Simulation summary

| crystal | symmetry | theory | E_f [eV per atom] |
|---|---|---|---|
| tetragonal AlTiTaN₄ | No. 139 | DFT (r2SCAN) | -1.2 |
| Sr3AlWN5 | C2/c | DFT (r2SCAN) | -1.2 |